First-principles data

Ge2Bi2STe4 (Cm) | DFT-PBE | heat of formation: -0.12 eV atom⁻¹
TaNb2VN4 (R3m), at a pressure of 1.5 GPa | DFT-PBE | atomic volume: 10.3 A^3/atom